When CsCrVCl6 (P312) is calculated with HSE06 (remark: doubtful), the theoretical largest spacing between adjacent energy levels near the Fermi level is 1.891 eV.

We ran LDA on Nb at the W position (Nb_W) in trigonal CHfW (P31m) (doped with 11.1% niobium) and found that its near-Fermi-level density of states (DOS, window half-width ≈ 0.4 eV) is 0.510 states/eV per atom.

When rhombohedral AuGaS2 (11-20) (R-3m) (7.2 Å thin film) is calculated with optPBE-vdW, the ionization energy is 6.23 eV.

When a neutral vacancy on the La sublattice (V_La) (13-fold site) in monoclinic GeLa3N (C2/m) (30-atom supercell, elemental reference states) is calculated with HSE06 (remark: doubtful: it includes the strain energy of another functional's geometry), the E_form is 0.66 eV.

We ran PBEsol on a neutral O vacancy (2-fold site) in K3NaMo2O8 (P-3m1) (42-atom cell, from the pure elements) and found that its E_form is 4.85 eV.

We ran r2SCAN+SOC on a neutral Ga vacancy in MgV2Ga4 (I4/mmm) (28-atom cell) and found that its near-Fermi-level density of states (DOS, window half-width ≈ 0.4 eV) is 0.537 states/eV per atom.

When a neutral H interstitial defect (H_i) in tetragonal Rh2Ti2Y (I4/mmm) (periodic cell with 25 atoms) is calculated with PBEsol, the near-Fermi-level density of states (DOS, window half-width ≈ 0.4 eV) is 0.860 states/eV per atom.

We ran PBEsol on rhombohedral Ir (0001) (R-3m) (13.3 Å thin film) and found that its work function φ is 5.58 eV. In the lab, Ir (fcc, Fm-3m) shows a work function of 5.27 eV (298 K).

When Fr2NbSeBr5 (I4mm) is calculated with PET-MAD-S 1.6+D3(BJ) (machine-learned potential), the atomic volume is 34.5 A^3/atom.

When a neutral Mg antisite on the Pt site (Mg_Pt) (site 2 of 4) in tetragonal Al2MgPt9 (P4/mmm) (48-atom supercell, elemental reference states) is calculated with PET-OMat-S (machine-learned potential), the E_form is -0.93 eV.

We ran PBEsol on orthorhombic Ba2Co3O5 (Immm) and found that its formation energy per atom is -1.55 eV/atom.

When Te at the In position (Te_In) in orthorhombic InS (Pnnm) (doped with 12.5% tellurium) is calculated with MS0, the theoretical E_LUMO − E_HOMO is 0.000 eV.

We ran HSE06 on tetragonal Au4GeSr5 (110) (P4/mmm) (10.6 Å thin film) and found that its near-Fermi-level density of states (DOS, window half-width ≈ 0.2 eV) is 0.478 states/eV per atom.

When a slab model of the (110) surface of CuMgPd2 (~11 Å thick) is calculated with vdW-DF, the work function φ is 4.13 eV.

We ran r2SCAN on tetragonal Ca3CuN2O (110) (P4/mmm) (9.8 Å thin film) and found that its surface formation energy is 0.74 J m⁻².

We ran HSE12s+SOC on a freestanding sheet of rhombohedral H2HfSe (R-3m) (layer count 1) and found that its theoretical band gap is 1.55 eV.

We ran HSE06 on rhombohedral CdHg3S2Te2 (11-20) (R3m) (4.4 Å thin film) and found that its EA is 3.69 eV.

We ran r2SCAN on Ga at the Ta position (Ga_Ta) in B-O5Ta2 (C2/c) (doped with 8.33% gallium) and found that its net spin magnetic moment per cell is 2 μ_B and its maximum site-projected spin moment is 0.775 μ_B.

When LaMnFeSi2 (I-4m2) is calculated with HSEsol, the near-Fermi-level density of states (DOS, window half-width ≈ 0.4 eV) is 0.393 states/eV per atom, the spin polarisation in the vicinity of the Fermi level is -30.51 % and the maximum site-projected spin moment is 3.794 μ_B.

When tetragonal B2CS (I-42d) is calculated with PBEsol (remark: without LO-TO splitting), the highest optical phonon frequency at Γ is 1019 cm-1.

We ran HISS on a neutral Cu interstitial defect (Cu_i) in monoclinic In8N5P3 (Pm) (periodic cell with 32 atoms) and found that its near-Fermi-level density of states (DOS, window half-width ≈ 0.4 eV) is 0.063 states/eV per atom.

When a neutral vacancy on the W sublattice (V_W) (site 1 of 3) in tetragonal TaW7 (P-4m2) (32-atom supercell, W-rich conditions) is calculated with HSE06 (remark: doubtful: it includes the strain energy of another functional's geometry), the E_form is 4.77 eV.

When monoclinic IrPZr2 (P2_1/m) is calculated with PET-OMAD-S (machine-learned potential), the B_0 is 163 GPa.

When monoclinic HgKS (001) (C2/m) (7.1 Å thin film) is calculated with PBE0@PBE, the theoretical band gap is 2.45 eV.

We ran HSE06 on the (010) surface of InGa4Sb5 (Imm2) (10.9 Å film) and found that its ⟨d_NN⟩ is 2.656 angstrom, its separation of the film's two opposite outermost atomic planes is 9.255 angstrom and its shortest nearest-neighbor distance is 2.615 angstrom.

We ran r2SCAN+SOC on a neutral H interstitial in Ba2Pd6BAs (C2/m) (30-atom cell, from the pure elements) (remark: doubtful: it includes the strain energy of another functional's geometry) and found that its E_form is 0.01 eV.

We ran MS-PBEl on Sn at the Al position (Sn_Al) (next to 6 Al and 6 Cu) in trigonal Al2Cu3Ni3 (P3m1) (doped with 12.5% tin) and found that its near-Fermi-level density of states (DOS, window half-width ≈ 0.4 eV) is 0.568 states/eV per atom, its spin polarisation in the vicinity of the Fermi level is -37.45 %, its net spin magnetic moment per cell is 7.074 μ_B and its maximum site-projected spin moment is 0.858 μ_B.

When orthorhombic B3W2 (Imm2) is calculated with revTPSS, the theoretical band gap is 0.00 eV.

We ran PBEsol on tetragonal Hf5O2TiZr2 (I4/mmm) and found that its formation energy per atom is -1.12 eV/atom.

When monoclinic Au2InIrSc4 (C2/m) is calculated with PBEsol, the atomic volume is 18.9 A^3/atom.

We ran PBEsol on tetragonal InTi2 (I4/mmm) and found that its near-Fermi-level density of states (DOS, window half-width ≈ 0.4 eV) is 0.983 states/eV per atom, its elastic stiffness constant C11 is 113.1 GPa, its elastic stiffness constant C12 is 143.5 GPa, its elastic stiffness constant C13 is 98.38 GPa, its elastic stiffness constant C33 is 142.0 GPa and its elastic stiffness constant C44 is 110.9 GPa.

We ran r2SCAN on Na at the Ba position (Na_Ba) in tetragonal BaCu2O2 (I4_1/amd) (substituted fraction x = 1/6) and found that its a-axis lattice constant is 5.749 angstrom, its lattice constant c is 9.755 angstrom, its average distance from the impurity site to the 6 nearest atoms is 2.740 angstrom and its volumetric strain based on volume per atom is -2.111 %.